With r2SCAN meta-GGA, we obtain for Pd2CaSr7O12 (R32, no. 155) (at a temperature of 600 K) a median heat-carrier MFP of 13 nm, a median group velocity of heat-carrying phonons of 3.0 km/s and a median lifetime of the phonons responsible for heat conduction of 3.6 ps.